At the DFT-PBEsol level, the (001) surface of Li2TiF6 in P42/mnm (17.8 Å film) shows a mean nearest-neighbour (NN) spacing of 1.891 angstrom, a height difference between the highest and lowest nuclei in the film of 16.06 angstrom and a shortest nearest-neighbor distance of 1.854 angstrom.
At the PBE+D3 level, a 2D sheet of ordered In₀.₅Ga₀.₅Se in P6₃mc (1 layer) (remark: doubtful) shows an E_vac − E_CBM of 4.23 eV.